1. EuMnAlIn2 [P4/mmm]: GGA-PBEsol bulk modulus K 71 GPa
2. hexagonal Hf3Pt2CoAl3 [P-62m]: GGA-PBEsol wavenumber of the lowest-lying optical phonon at the Brillouin zone centre (negative if imaginary) 99.50 1/cm
3. PuNTe [P4/nmm], +1% biaxial strain in the (001) plane: SevenNet-l3i5 (machine-learned potential) volume per atom 19 Å³ per atom
4. monoclinic SrHOCl [C2/m]: r²SCAN Debye temperature from elastic constants 243.4 K